- AgMgBe2AlTe5 (C2): r²SCAN+rVV10 volume per atom 27.5 Å³/atom
- CuPt$_{2}$GaO$_{6}$ (C2/m, monoclinic): r²SCAN+U volume per atom 13.8 Å³/atom